Crystal; System; Method; d_O–C of the adsorbed species [Å]
CO2 adsorbed on Ir(211) precovered with 5.5 O per nm²; 1.09 nm² cell; rev-vdW-DF2; 1.17